Task: estimate the DFT (PBE) result for MgSc2V2Cd in Cmmm.
Answer: density of states N(E) averaged over approximately EF ± 0.2 eV 0.734 states/eV per atom

Q: What does DFT (PBE) give for rhombohedral CoNiSi3Ti in R3m, rhombohedral (-1% biaxial strain in the (0001) plane)?
A: The density of states N(E) averaged over approximately EF ± 0.2 eV is 0.457 states/eV per atom, the E_strain is 2.378 meV per atom and the average in-plane stress (tensile positive) is -2.554 GPa.